Simulation summary

Crystal, Symmetry, Case, Functional, avg. NN distance rNN [Å], Mean Ba-site bond distance (CN = 3) [Å]
TaBiBa2O6, Amm2, at the lattice parameters of Pb2BiTaO6, PBEsol, 2.149, 2.772